We ran DFT (r2SCAN) on a Ga atom (bonded to 4 O; 2.73 Å from the defect) at an O vacancy (charge +2; the missing O was bonded to 1 In, 1 Ga and 2 Zn; nearest metals Zn at 1.6 Å, In at 2.3 Å, Zn at 2.3 Å, Ga at 2.7 Å and In at 3.4 Å) in a-InGaZnO4 (cooling rate 270 K/ps) (remark: such values missed their lab check; a learned potential made the glass) and found that its C_Q (e²qQ/h) of ⁷¹Ga is -21.2 MHz and its EFG asymmetry parameter η is 0.57.